Simulation summary

| Crystal | Symmetry | Case | Theory | Remark | Result |
|---|---|---|---|---|---|
| monoclinic HfO2 | P21/c | C on O's site next to La on Hf's site, on the O site with 3 Hf neighbours at a mean 2.08 Å, net spin 0 μB at charge +3 and 1 μB at charge +2 | r2SCAN | it has rearranged away from the named sites; the host also self-traps holes; such energies were too low in their lab check | vertical photoluminescence energy for hole capture at charge +2 0.77 eV; vertical excitation energy from the VBM to the defect level, initial charge state +3 3.43 eV |
| β-gallium oxide | C2/m, No. 12 | vacancy–C complex (V_O–C_O), on the O site with 4 Ga neighbours at a mean 2.01 Å and the O site with 3 Ga neighbours at a mean 1.87 Å, net spin 1 μB at charge +3 and 0 μB at charge +2 | DD-r2SCAN | one charge is never the lowest (negative U); the pair isn't bound at some charges; such values missed their lab check | vertical emission energy for radiative electron capture at charge state +3 2.25 eV; Franck-Condon photoionization energy for electron release from charge +2 4.89 eV |